{"formula": "cubic BaTiO3", "sg": "Pm-3m", "case": "+2% uniaxial strain along [001], other dimensions held", "expt.": "BaTiO3 (P4mm): electron mass 6.5 m_e (n-type)", "xc": "revPBE", "electron effective mass m* [m₀]": 0.59}